{"compound": "cubic niobium-three-tin", "method": "hybrid DFT (HSE06)", "density of states within about 0.4 eV of the Fermi level [states/eV per atom]": 0.969}
{"compound": "Bi₂Ra₂Zn", "space_group": "#15", "system": "v_Bi× center, relative to the pure elements, supercell of 30 atoms", "method": "r2SCAN+rVV10+SOC", "remark": "doubtful: it includes the strain energy of another functional's geometry", "defect formation energy [eV]": 2.66}
{"compound": "Co₅Fe₃Pt", "space_group": "#44", "method": "PET-OMat-S (machine-learned potential)", "volume [Å³/atom]": 11.8}
{"compound": "AlLi₂Pt", "space_group": "#216", "system": "Li_Pt× center, relative to the pure elements, supercell of 64 atoms", "method": "mBEEF", "remark": "doubtful: it includes the strain energy of another functional's geometry", "defect formation energy [eV]": 2.79}
{"compound": "ordered CuGaS₀.₅Te₁.₅", "space_group": "#5", "system": "Hg_Cu center, substituted fraction x = 1/8", "method": "hybrid DFT (HSE06)", "calculated widest gap near the Fermi level [eV]": 1.071, "calculated gap between filled and empty levels [eV]": 0.000}
{"compound": "Co3Si", "space_group": "P63/mmc", "method": "rMS-RPBEl", "density of states within about 0.4 eV of the Fermi level [states/eV per atom]": 0.944}
{"compound": "As₄Ga₆InP₃", "space_group": "#160", "system": "v_Ga× center (site 3 of 6), 42-atom host supercell", "method": "DFT (r2SCAN)", "mean outward shift of the defect site's first shell of neighbours [Å]": -0.224, "largest shift of a host atom [Å]": 0.227}
{"compound": "Li₂O₃Ta (010)", "space_group": "#12", "system": "8.8 Å thick film", "method": "hybrid DFT (HSE06)", "calculated band gap [eV]": 2.32}
{"compound": "NpBr3", "space_group": "P63/m", "system": "(0001) surface, 8.7 Å film", "method": "LDA+U", "largest spin moment on one atom [μB]": 4.032}
{"compound": "AuFe₂Pd₃ (110)", "space_group": "#123", "system": "7.7 Å thick film", "method": "DFT (LDA)", "density of states within about 0.2 eV of the Fermi level [states/eV per atom]": 0.872, "largest spin moment on one atom [μB]": 3.248}
{"compound": "LaNa₂SbTe₄", "space_group": "#10", "method": "DFT (r2SCAN)", "calculated widest gap near the Fermi level [eV]": 1.137, "calculated gap between filled and empty levels [eV]": 1.137}
{"compound": "Al₆Ba₂CuPd", "space_group": "#166", "system": "Al_Cu× center, relative to the pure elements, supercell of 40 atoms", "method": "DFT-PBEsol", "remark": "doubtful", "defect formation energy [eV]": 0.25}
{"compound": "ordered Ba₀.₂₅Sr₀.₇₅MgAg", "space_group": "#38", "method": "DFT-PBEsol", "density of states within about 0.4 eV of the Fermi level [states/eV per atom]": 0.637, "energy of mixing from BaMgAg and SrMgAg in the I4/mmm structure [meV/atom]": 1.468}
{"compound": "Ga3Al5P8", "space_group": "Amm2", "system": "Sn substituting for Ga (site 2 of 2), 1 in 6", "method": "PBEsol+D3(BJ)", "remark": "doubtful: it includes the strain energy of another functional's geometry", "substitution energy [eV]": 1.44}
{"compound": "CoNiPt₂ (112̄0)", "space_group": "#166", "system": "12.0 Å thick film", "method": "hybrid DFT (HSE06)", "net moment [μB/atom]": 0.93}
{"compound": "nickel(IV) oxide", "system": "S_O center in a sheet, substituted fraction x = 1/24", "method": "DFT-PBEsol", "remark": "doubtful", "ionization energy [eV]": 7.58}
{"compound": "CGe₂Mo₂Y₂ (100)", "space_group": "#12", "system": "4.6 Å thick film", "method": "DFT (LDA)", "remark": "doubtful: it includes the strain energy of another functional's geometry", "surface energy [J/m2]": 2.51}
{"compound": "Ba₂HfLaO₆", "space_group": "#12", "system": "Nb_Hf center, substituted fraction x = 1/4", "method": "PET-OMat-S (machine-learned potential)", "substitution energy [eV]": 0.11}
{"compound": "Bi₄MgRh₂", "space_group": "#166", "system": "Pb_Mg center, substituted fraction x = 1/4", "method": "DFT (r2SCAN)", "density of states within about 0.4 eV of the Fermi level [states/eV per atom]": 0.473}
{"compound": "AgAs₅Ba₈", "space_group": "#82", "system": "Ge_As center (site 1 of 2), with 20% germanium", "method": "DFT (r2SCAN)", "lattice constant a [Å]": 10.06, "lattice constant c [Å]": 10.09, "mean distance from the doped site to its 8 nearest neighbours [Å]": 3.475, "change in volume per atom [%]": 0.882}
{"compound": "Ba6As4BiSb", "space_group": "P31m", "method": "PET-OMAD-S (machine-learned potential)", "volume [Å³/atom]": 37.5}
{"compound": "As₄BCs₆Ga", "space_group": "#5", "method": "PBEsol+D3(BJ)", "volume [Å³/atom]": 37.7}
{"compound": "La₃N₃O₂Si", "space_group": "#42", "system": "F_O center (14-fold site), substituted fraction x = 1/8", "method": "hybrid DFT (HSE06)", "calculated widest gap near the Fermi level [eV]": 2.333, "calculated gap between filled and empty levels [eV]": 0.000}
{"compound": "AlC₂KO₆", "space_group": "#148", "system": "v_Al× center, 40-atom host supercell", "method": "DFT (LDA)", "net spin moment of the cell [μB]": 3, "largest spin moment on one atom [μB]": 0.322}